{"formula": "Bi4O4Se3", "sg": "Amm2", "xc": "hybrid DFT (HSE06)", "calculated band gap Eg [eV]": 1.24}
{"formula": "AgCdAlTe3", "sg": "Cm", "case": "(010)-oriented surface", "xc": "DFT (r2SCAN)", "ionisation energy [eV]": 5.42}